DFT results

Formula	System	Method	Remark	Result
O interstitial near the amorphous HfO₂/amorphous InGaZn₄O₇ interface	interface 1, depth 4.3 Å into a-HfO₂, CN(Hf) = 2 and CN(O) = 1 for charge +2, CN(Hf) = 3 for charge -2	DFT-HSE06	one site in one model	net spin magnetic moment in charge state 0 0.00 Bohr magnetons; d(O–O), shortest bond of the O atom, q = 0 1.432 angstrom; IAO atomic charge of O for the defect in charge state 0 -0.44 e
H interstitial near the amorphous Al₂O₃/amorphous InGa₃Zn₂O₈ interface	host a-Al₂O₃, depth from interface 2: 2.4 Å, bonded neighbors: 1 O at q = +1, 2 Al at q = -1	DFT-HSE06	one site in one model	net spin magnetic moment in charge state -1 0.00 Bohr magnetons; closest-neighbor bond length of the H atom, to Al, charge state -1 1.707 angstrom; IAO atomic charge of H for the defect in charge state -1 -0.25 e
Si-on-C substitutional center near the interface of SiO₂ with the polar basal planes of 4H-SiC	4H-SiC(0001̄) C face against SiO₂, interface 2, 0.4 Å into the 4H-SiC, 4 Si nearest neighbours	DFT-HSE06	one site in one model	net spin magnetic moment in charge state 0 0.00 Bohr magnetons; d(Si–Si), shortest bond of the Si atom, q = 0 2.178 angstrom; IAO atomic charge of Si for the defect in charge state 0 -0.34 e
oxygen vacancy near the SiO₂/Si(110) interface	layer: amorphous SiO₂, distance from interface 2: 3.4 Å, bonded atoms: 2 Si	DFT-HSE06	one site in one model	net spin magnetic moment in charge state 0 0.00 Bohr magnetons; nearest Si–Si spacing across the vacancy for q = 0 2.41 angstrom
interstitial H near the interface of amorphous SiO2 on amorphous InGaZnO4 (model 2)	0.9 Å into the amorphous SiO2 from interface 2, bonded to 1 O at charge +1, bonded to 1 Zn at charge -1	DFT-HSE06	one site in one model	net spin magnetic moment in charge state 0 1 Bohr magnetons; closest-neighbor bond length of the H atom, to Zn, charge state 0 1.856 angstrom; IAO atomic charge of H for the defect in charge state 0 -0.04 e; peak single-atom spin from Hirshfeld population analysis, on H, in the 0 charge state 0.52 Bohr magnetons
Si dangling bond (backed by three O) near the interface of nitrided SiO2 on Si0.75Ge0.25(110) strained to Si	d_int = 6.1 Å (in a-SiO₂, from interface #1)	DFT-HSE06	one site in one model	net spin magnetic moment in charge state 0 1 Bohr magnetons; closest-neighbor bond length of the Si atom, to O, charge state 0 1.62 angstrom; IAO atomic charge of Si for the defect in charge state 0 1.38 e; peak single-atom spin from Hirshfeld population analysis, on Si, in the 0 charge state 0.68 Bohr magnetons
atomic oxygen adsorbed on suspended monolayer 2H-WS₂ subjected to 4% equibiaxial tension	-	DFT-HSE06	such sites, shapes and spins missed their lab check	net spin magnetic moment (q = 0) 0.0 Bohr magnetons; nearest-neighbor distance of the O atom (to S) in the 0 charge state 1.47 angstrom; O atom height h relative to the outer atomic plane of the sheet at charge 0 1.36 angstrom; net Bader charge of O in the 0 charge state -1.27 e
O vacancy with added 2 H near the interface of orthorhombic Hf0.5Zr0.5O2(100) on amorphous SiO2	at a depth of 0.7 Å in orthorhombic Hf₀.₅Zr₀.₅O₂, measured from interface 1	DFT-HSE06	one site in one model	net spin magnetic moment in charge state 0 0.00 Bohr magnetons
interstitial H near the interface of HfO2 on Si(001)	7.9 Å into the Si from interface 2, the lower (001) face of Si against HfO2, bonded to 2 Si at charge +1, bonded to 1 Si at charge -1	DFT-HSE06	one site in one model	net spin magnetic moment in charge state 0 1 Bohr magnetons; closest-neighbor bond length of the H atom, to Si, charge state 0 1.609 angstrom; IAO atomic charge of H for the defect in charge state 0 -0.11 e; peak single-atom spin from Hirshfeld population analysis, on Si, in the 0 charge state 0.20 Bohr magnetons
an O vacancy with added S near the interface of amorphous Al2O3 on amorphous InGaZnO4	0.2 Å into the amorphous InGaZnO4 from interface 1	DFT-HSE06	one site in one model	net spin magnetic moment in charge state +1 1 Bohr magnetons; closest-neighbor bond length of the S atom, to Ga, charge state +1 2.255 angstrom; IAO atomic charge of S for the defect in charge state +1 -0.31 e; peak single-atom spin from Hirshfeld population analysis, on S, in the +1 charge state 0.40 Bohr magnetons
Ti on Mo's site beside O on S's site in free-standing monolayer 2H-MoS2	-	DFT-HSE06	may be a broken-symmetry spin state; such sites, shapes and spins missed their lab check	net spin magnetic moment (q = 0) 0.0 Bohr magnetons
HfO₂/SiO₂/Si(110)	Si dangling bond (backed by three Si, a centre of the Pb family) near the interface, 0.9 Å inside the Si from interface 4, where its bottom (110) surface meets SiO₂	DFT-HSE06	one site in one model	net spin magnetic moment in charge state 0 1 Bohr magnetons; d(Si–Si), shortest bond of the Si atom, q = 0 2.292 angstrom; IAO atomic charge of Si for the defect in charge state 0 -0.10 e; peak single-atom spin from Hirshfeld population analysis, on Si, in the 0 charge state 0.55 Bohr magnetons
interstitial H near the interface of Si₃N₄ on the polar faces of Al₀.₂₅Ga₀.₇₅N	Si₃N₄ side of interface 2 between N-polar Al₀.₂₅Ga₀.₇₅N(0001̄) and amorphous Si₃N₄, depth 5.4 Å, coordinated by 1 N in the +1 charge state and 1 Si in the -1 state	DFT-HSE06	one site in one model	net spin magnetic moment in charge state +1 0.00 Bohr magnetons; closest-neighbor bond length of the H atom, to N, charge state +1 1 angstrom; IAO atomic charge of H for the defect in charge state +1 0.29 e
single B atom on freestanding pristine 1L h-BN	at its landing site	r2SCAN+rVV10	-	magnetic moment from the integrated net spin density 1 Bohr magnetons
one O2 molecule on free-standing monolayer 1H-WSe2 with two Se vacancies, one in each face and as close as they can be	in the physisorbed state	HSE06-D3(BJ) on r2SCAN+rVV10 geometries	the molecule can also react with the sheet	magnetic moment from the integrated net spin density 2 Bohr magnetons; calculated band gap at Γ for a periodic sheet of 79 atoms 1.67 eV
N-vacancy defect near the interface between Al₂O₃ and Al₀.₂₅Ga₀.₇₅N(0001)	depth 4.0 Å in Al₀.₂₅Ga₀.₇₅N from interface 1 (Ga-polar (0001) Al₀.₂₅Ga₀.₇₅N/Al₂O₃), site with 2 Al and 2 Ga neighbours	DFT-HSE06	one site in one model	net spin magnetic moment in charge state +1 0.00 Bohr magnetons; nearest Ga–Ga spacing across the vacancy for q = +1 3.10 angstrom
silicon ad-atom on a free-standing single sheet of hexagonal BN	-	DFT-HSE06	such sites, shapes and spins missed their lab check	net spin magnetic moment (q = 0) 2 Bohr magnetons; nearest-neighbor distance of the Si atom (to N) in the 0 charge state 2.18 angstrom; net Bader charge of Si in the 0 charge state 0.11 e; net spin magnetic moment (q = -1) 1 Bohr magnetons; nearest-neighbor distance of the Si atom (to B) in the -1 charge state 2.09 angstrom; net Bader charge of Si in the -1 charge state 0.08 e
near-interfacial H_i defect in a heterostructure of HfO₂/SiO₂ on Si₀.₇₅Ge₀.₂₅(001) epitaxially strained to Si	Si₀.₇₅Ge₀.₂₅ side of interface 4 with SiO₂ (lower Si₀.₇₅Ge₀.₂₅(001) face), distance 0.5 Å, bonded neighbors 1 Si for charge +1 and 1 Si for charge -1	DFT-HSE06	one site in one model	net spin magnetic moment in charge state -1 0.00 Bohr magnetons; closest-neighbor bond length of the H atom, to Si, charge state -1 1.547 angstrom; IAO atomic charge of H for the defect in charge state -1 -0.23 e
V_O near the interfaces of SiO₂ on polar-terminated GaN	interface 1, GaN (0001) (Ga face)/amorphous SiO₂, d = 0.7 Å into the SiO₂, site bonded to 2 Ga + 1 Si atoms	DFT-HSE06	one site in one model	net spin magnetic moment in charge state 0 0.00 Bohr magnetons; d_min(Si-Ga) across the vacancy, q = 0 2.47 angstrom
a-Al₂O₃/a-InGaZn₄O₇ interface with a nearby oxygen vacancy	layer: amorphous Al₂O₃, distance from interface 1: 1.9 Å, bonded atoms: 4 Al	DFT-HSE06	one site in one model	net spin magnetic moment in charge state +2 0.00 Bohr magnetons; nearest Al–Al spacing across the vacancy for q = +2 2.64 angstrom
isolated Li adatom on an unsupported InSe monolayer	-	DFT-HSE06	such sites, shapes and spins missed their lab check	net spin magnetic moment (q = +1) 0.0 Bohr magnetons; nearest-neighbor distance of the Li atom (to Se) in the +1 charge state 2.60 angstrom; Li atom height h relative to the outer atomic plane of the sheet at charge +1 1.23 angstrom; net Bader charge of Li in the +1 charge state 0.91 e; net spin magnetic moment (q = -1) 0.0 Bohr magnetons; nearest-neighbor distance of the Li atom (to Se) in the -1 charge state 2.44 angstrom
O vacancy near the interface of monoclinic-phase HfO₂(001) on an amorphous SiO₂ layer	layer: amorphous SiO₂, distance from interface 2: 3.5 Å, bonded atoms: 2 Si	DFT-HSE06	one site in one model	net spin magnetic moment in charge state +2 0.00 Bohr magnetons; nearest Si–Si spacing across the vacancy for q = +2 4.44 angstrom
vacant O site with 2 N occupying 2 adjacent O sites, near the amorphous HfO₂/amorphous In₂O₃ interface	d_int = 1.3 Å (in a-In₂O₃, from interface #1)	DFT-HSE06	one site in one model	net spin magnetic moment in charge state +3 1 Bohr magnetons; peak single-atom spin from Hirshfeld population analysis, on N, in the +3 charge state 0.54 Bohr magnetons
O vacancy with 2 N in place of 2 O beside it near the interface of amorphous Al2O3 on bixbyite In2O3(001)	in bixbyite In₂O₃, 0.0 Å from interface 1	DFT-HSE06	one site in one model	net spin magnetic moment in charge state +3 1 Bohr magnetons; peak single-atom spin from Hirshfeld population analysis, on N, in the +3 charge state 0.41 Bohr magnetons